DFT results

N_O-F complex near the a-SiO$_2$/a-InGaZnO$_4$ interface (distance from interface 1 into the amorphous InGaZnO$_4$: 6.5 Å) was studied in TASK (remark: one site in one model; a metastable level in HSE06; the glass itself may hold the carrier; its depth differs with its charge; the same calculation in HSE06 missed its lab check), where its defect level (-1/-2) above E$_V$ of a-InGaZnO$_4$ equals 0.73 eV. Within HISS, N_O-H complex near the a-Al$_2$O$_3$/a-InGaZnO$_4$ interface (distance from interface 1 into the amorphous InGaZnO$_4$: 6.5 Å) (remark: one site in one model; the glass itself may hold the carrier; the passivant doesn't stay bonded at the defect; includes a wider rearrangement of the stack; the same calculation in HSE06 missed its lab check) is found to have a defect level (+3/0) above E$_V$ of a-InGaZnO$_4$ of 2.68 eV. Within TASK, In substituting for Hf near the a-HfO$_2$/a-InGaZnO$_4$ interface (5.7 Å from interface 1 in a-HfO$_2$, coordinated by 7 O) (remark: one site in one model; one charge is only metastable; the same calculation in HSE06 missed its lab check) is found to have a defect level (0/-1) above E$_V$ of a-InGaZnO$_4$ of 0.27 eV.